First-principles data

## La3CS2 (Fddd), (111) surface, ending in LaS over S
r²SCAN results
outer atoms move out from slab middle (S): -0.09 Å
outer atoms move out from slab middle (La): -0.33 Å

## La₅Pt₂ intermetallic (No. 15), (110) slab, La termination above LaPt
r²SCAN results
outer atoms move out from slab middle (La): -0.38 Å

## V4MoFe (P4/mmm), (100) surface, ending in half a plane of V2Fe over V2Mo
r²SCAN results
outer atoms move out from slab middle (V): -0.14 Å
outer atoms move out from slab middle (Fe): -0.29 Å

## Sc6GeTe3Se2 (C2/m), (131) surface, ending in Sc over Sc4GeTe3Se2
r²SCAN results
outer atoms move out from slab middle (Sc): -0.41 Å

## HfCr₂ intermetallic (No. 227), (111) slab, half a layer of Cr termination above Hf
r²SCAN results
outer atoms move out from slab middle (Cr): 0.16 Å

## La₂Ru₂Ga₃ intermetallic (No. 2), (001) slab, Ga termination above La
r²SCAN results
outer atoms move out from slab middle (Ga): -0.29 Å

## ScTaGe (P4/nmm), (101) surface, ending in Ge over Ta
r²SCAN results
outer atoms move out from slab middle (Ge): -0.09 Å

## thorium gold silicide (ThAuSi) (No. 187), (0001) slab, half a layer of Th termination above AuSi
r²SCAN results
outer atoms move out from slab middle (Th): -0.39 Å

## FePt2 (Cmcm), (131) surface, ending in FePt2 over FePt2
r²SCAN results
outer atoms move out from slab middle (Pt): 0.00 Å
outer atoms move out from slab middle (Fe): -0.08 Å

## NiPt (I41/amd), (101) surface, ending in Ni over Pt
r²SCAN results
outer atoms move out from slab middle (Ni): -0.19 Å

## lithium tetrabromogallate(001) surface (No. 14), Br termination above Br and Li
r2SCAN+rVV10 results
outer atoms move out from slab middle (Br): 0.09 Å

## cobalt silicide (Co₅Si) (No. 59), (102) slab, Co₅Si termination above Co₅Si
r²SCAN results
outer atoms move out from slab middle (Si): 0.04 Å
outer atoms move out from slab middle (Co): -0.07 Å

## PuPt2 (Fd-3m), (111) surface, ending in half a plane of Pt over Pu
r²SCAN results
outer atoms move out from slab middle (Pt): -0.05 Å

## CdO (F-43m), (110) surface, ending in CdO over CdO
r²SCAN results
outer atoms move out from slab middle (Cd): -0.23 Å
outer atoms move out from slab middle (O): 0.01 Å

## Mg₂Rh₃Zn intermetallic (No. 65), (010) slab, MgRh termination above RhZn
r²SCAN results
outer atoms move out from slab middle (Rh): -0.17 Å
outer atoms move out from slab middle (Mg): 0.16 Å

## C₅H₁₀CuO₆(100) surface (No. 4), H (out of CuH₂) termination above O (out of CO), H (out of HO), O (out of HO), HO, C (out of CO), O, H, CuH (out of CuH₂) and H
r2SCAN+rVV10 results
outer atoms move out from slab middle (H): -0.79 Å

## GaCr4S8 (F-43m), (100) surface, ending in 2 S over Cr2S2
r²SCAN results
outer atoms move out from slab middle (S): 0.06 Å

## β′-AgZn (Pm-3m), (111) surface, ending in half a plane of Ag over Zn
r²SCAN results
outer atoms move out from slab middle (Ag): -0.29 Å

## yttrium aluminum oxide (Y₆Al₂O) (No. 225), (111) slab, half a layer of O termination above Y₃Al
r²SCAN results
outer atoms move out from slab middle (O): -0.42 Å

## yttrium titanium silicide (Y₂Ti₃Si₄) (No. 14), (010) slab, half a layer of Ti termination above Si
r²SCAN results
outer atoms move out from slab middle (Ti): -0.26 Å

## Sc4Mg3Hf (P4/mmm), (104) surface, ending in Sc4Mg3Hf over Sc4Mg3Hf
r²SCAN results
outer atoms move out from slab middle (Hf): -0.39 Å

## ErAl2Ge2 (P-3m1), (10-10) surface, ending in half a plane of Er over AlGe
r²SCAN results
outer atoms move out from slab middle (Er): -0.36 Å

## rock salt chromium(III) nitride(210) surface, CrN termination above CrN
r²SCAN results
outer atoms move out from slab middle (N): -0.06 Å
outer atoms move out from slab middle (Cr): -0.15 Å

## HfSi₂O₆(110) surface (No. 15), O termination above HfO
r²SCAN results
outer atoms move out from slab middle (O): 0.15 Å